1. B2NP (Pmm2, orthorhombic), at 1.5 GPa: HSE06 theoretical minimum vertical band gap 1.548 eV
2. HfO6SnSr2 (Fm-3m, cubic), at 4.5 GPa: r²SCAN theoretical minimum vertical band gap 5.139 eV